| Formula | Case | Functional | Remark | Result |
|---|---|---|---|---|
| nitrogen incorporated in place of oxygen in an amorphous oxide of In, Ga and Zn in the atomic ratio 2:2:1 | at an O site originally bonded to Ga at 1.89 Å, In at 2.08 Å, In at 2.09 Å, Fermi level at the conduction band minimum, against ½N2 and ½O2 | HISS | a learned potential made the glass; not checked against measurements, and a related check on crystals missed; one site in one model | E^f (q = +1) 5.06 eV; E^f (q = -1) 3.22 eV |
| a 5-layer stack of MoS2 in AbA BcB CbC AcA CaC stacking | sites lettered from the bottom, anions in capitals | r²SCAN+rVV10 | - | cell parameter a (kept at the isolated-layer value) 3.171 Å |